Computed values

Compound & Symmetry & System & Method & Remark & ΔE_sub [eV] \\
\hline
tetragonal InZrTe & P4/nmm & P on the Te site, 1 of 8 replaced & SCAN+rVV10 & doubtful: it includes the strain energy of another functional's geometry & 0.4 \\
orthorhombic ZnHg3CdSe5 & Imm2 & As on the Se site (site 4 of 5), 1 of 15 replaced & PET-MAD-S 1.6 (machine-learned potential) & - & 1.5 \\